Compound & Symmetry & System & Functional & Remark & Result \\
\hline
RbKAuP & Amm2 & substitutional Sn on the P site (SnP) (4-fold site), 1 out of 8 & vdW-DF2 & - & computed widest band gap in the vicinity of the Fermi level 0.742 eV; computed E_LUMO − E_HOMO 0.000 eV \\
hexagonal WC & P-6m2 & - & LDA & - & N(E) within ~0.4 eV of EF 0.168 states/eV per atom \\
(010)-oriented Na2CrF4 surface & P2_1/c & 18.7 Å thin film & GGA-PBEsol & - & surface energy γ 0.39 J m-2 \\
Sr2SnS3 & C2/c & - & SCAN+rVV10 & - & median of the optical transition energies 4.637 eV \\
Ge2SnTe4 & C2/m & - & MS1 & doubtful: it includes the strain energy of another functional's geometry & formation energy -0.06 eV/atom \\
BeCd4SeS4 & P1 & - & r²SCAN & - & computed VBM–CBM gap 1.86 eV \\
NiB & C2/c & - & PBEsol+DMFT & - & largest paramagnetic-state d-shell local moment at long times 0.074 μB; maximum equal-time d-shell moment 1.057 μB \\
HfCoPt2 & P4/mmm & - & WC & doubtful: it includes the strain energy of another functional's geometry & formation energy -0.84 eV/atom \\